{"compound": "amorphous InGaZnO4 of low density (4.75 g/cm³)", "system": "Ga atom (with a share of the trapped electrons; neighbours O at 1.89, 1.90 and 2.03 Å; nearest metal In at 2.71 Å; 2.91 Å from the defect) at an O vacancy holding one H (charge -1; as H on metal; the missing O was bonded to 2 Ga and 1 Zn; nearest metals Zn at 1.7 Å, Ga at 1.7 Å, Ga at 2.9 Å, Ga at 3.5 Å and In at 3.8 Å)", "method": "LAK on r2SCAN geometries", "remark": "such values missed their lab check; a learned potential made the glass; metals trap two of the electrons, and in HSE06 such forms are almost never as stable as charge +1; the sign means little, as η is near 1", "⁷¹Ga quadrupolar coupling constant C_Q [MHz]": 18.5, "quadrupole asymmetry parameter η": 0.98}